First-principles data

Task: estimate the rSCAN result for C2InNb4Se (space group P-6m2, hexagonal).
Answer: average DOS within approximately ±0.2 eV of the Fermi level 0.398 states/eV per atom

Q: What does DFT (LDA) give for Ga2LaSc (space group P4/mmm, tetragonal) (+1% uniaxial deformation along [001])?
A: The average DOS within approximately ±0.2 eV of the Fermi level is 0.595 states/eV per atom, the average Fermi velocity is 3.656 10⁵ m/s, the E(ε) − E(0) is 0.558 meV/atom and the uniaxial stress (+ tensile, − compressive) is 0.837 GPa.

Q: What does r2SCAN+SOC give for AuCa2 (space group Cmce, orthorhombic) (-1% uniaxial deformation along [100])?
A: The average DOS within approximately ±0.2 eV of the Fermi level is 0.772 states/eV per atom.

Task: estimate the vdW-DF2 result for Ba2VO4 (space group I4/mmm) (+1% biaxial strain in the (100) plane).
Answer: average DOS within approximately ±0.2 eV of the Fermi level 0.484 states/eV per atom, DOS spin polarization near EF 95.83 % and largest local spin magnetic moment μ_spin 0.909 Bohr magnetons

Q: What does DFT (r2SCAN) give for Hf2GaN (space group P63/mmc) (+1% uniaxial strain along [1-100])?
A: The average DOS within approximately ±0.2 eV of the Fermi level is 0.289 states/eV per atom, the E(ε) − E(0) is 1.211 meV/atom and the uniaxial stress (+ tensile, − compressive) is 2.561 GPa.

Task: estimate the DFT-PBEsol result for CN3NbTi3 (space group Pmm2, orthorhombic) (constrained to the Ti3VCN3 lattice).
Answer: average DOS within approximately ±0.2 eV of the Fermi level 0.351 states/eV per atom

Q: What does r2SCAN+rVV10 give for Ni3S (space group Cmcm, orthorhombic) (+4.5% isotropic strain within the (001) plane)?
A: The average DOS within approximately ±0.2 eV of the Fermi level is 1.076 states/eV per atom, the E(ε) − E(0) is 27.76 meV/atom and the ⟨σ∥⟩ (tension positive) is 8.420 GPa.

Task: estimate the r2SCAN+SOC result for Nb7Pt (space group I4/mmm, tetragonal) (constrained to the V7Pt lattice).
Answer: average DOS within approximately ±0.2 eV of the Fermi level 0.609 states/eV per atom

Task: estimate the BLYP result for HfIr2Sc2 (space group P-3m1, trigonal) (under uniaxial strain of +2.25% in the [11-20] direction, other dimensions fixed).
Answer: average DOS within approximately ±0.2 eV of the Fermi level 0.632 states/eV per atom, E(ε) − E(0) 6.386 meV/atom and uniaxial stress (+ tensile, − compressive) 4.236 GPa

Task: estimate the DFT-PBEsol result for TaNbAsBi (space group Pc).
Answer: average DOS within approximately ±0.2 eV of the Fermi level 0.232 states/eV per atom

Q: What does DFT (r2SCAN) give for Cd3Pt2Sr (space group P6/mmm, hexagonal)?
A: The average DOS within approximately ±0.2 eV of the Fermi level is 0.355 states/eV per atom, the Hill-averaged shear modulus GH is 32.56 GPa, the VRH Young's modulus is 86.61 GPa, the stiffness matrix element C11 is 107.3 GPa, the stiffness matrix element C12 is 52.85 GPa and the stiffness matrix element C13 is 77.48 GPa.

Q: What does HSEsol give for Ca3PN3 (space group P4/mmm) (on the lattice of Ca3BN3)?
A: The average DOS within approximately ±0.2 eV of the Fermi level is 0.256 states/eV per atom.

Q: What does TPSS give for Al5IrPt4 (space group P4/m, tetragonal) (remark: doubtful)?
A: The average DOS within approximately ±0.2 eV of the Fermi level is 0.315 states/eV per atom.

Task: estimate the vdW-DF-cx result for AsSiTe2Zr2 (space group P-4m2, tetragonal).
Answer: average DOS within approximately ±0.2 eV of the Fermi level 0.264 states/eV per atom

Q: What does hybrid DFT (HSE06) give for PdSi2P3 (space group Imm2)?
A: The average DOS within approximately ±0.2 eV of the Fermi level is 0.092 states/eV per atom.

Task: estimate the DFT (LDA) result for PdCu4Sb (space group F-43m) (at 8 GPa).
Answer: average DOS within approximately ±0.2 eV of the Fermi level 0.364 states/eV per atom